Rb2LiVBr6 in C2/m by r2SCAN+rVV10 -> ρ 4.04 g/cc, signed distance to the hull of all other phases (positive above) -8 meV/atom, cohesive energy per atom 3.36 eV atom⁻¹